DFT results

- monoclinic hafnium oxide [P2₁/c, No. 14], hydrogen–tungsten defect pair (Hᵢ–W_Hf), total spin moment of 2 μB in the -1 charge state and 1 μB in the -2 charge state, with a metastable structure in the -1 charge state: HSE06 hybrid DFT (remark: such barriers missed their lab check, and real ones can be far lower) classical capture barrier from the configuration-coordinate curves (electron capture at charge -1) 0.07 eV, Marcus capture barrier (electron capture at charge -1) 0.07 eV
- 3C-SiC [F-43m], Fe on Si's site, net spin 4 μB at charge 0 and 5 μB at charge -1: DD-r²SCAN (remark: such barriers missed their lab check, and real ones can be far lower) classical capture barrier from the configuration-coordinate curves (electron capture at charge 0) 1.08 eV, Marcus capture barrier (electron capture at charge 0) 1.25 eV, Marcus capture barrier (hole capture at charge -1) 0.60 eV